Simulation summary

wurtzite aluminum nitride, B_Al–Be_Al pair, in its lowest form at each charge
functional: HSE06 hybrid DFT
remark: not checked against measurements
change in formation energy at a hydrostatic volume change of -1.5% (charge -1, Fermi level at the valence band top): -285 meV
change in formation energy at a hydrostatic volume change of +1.5% (charge -1, Fermi level at the valence band top): 271 meV
change in formation energy at -2% biaxial strain in the (001) plane (charge -1, Fermi level at the valence band top): -410 meV
change in formation energy at +2% biaxial strain in the (001) plane (charge -1, Fermi level at the valence band top): 308 meV
change in formation energy at -1% strain under uniaxial stress along [100] in the most favourable orientation (charge -1, Fermi level at the valence band top): -71 meV
change in formation energy at +1% strain under uniaxial stress along [100] in the most favourable orientation (charge -1, Fermi level at the valence band top): 49 meV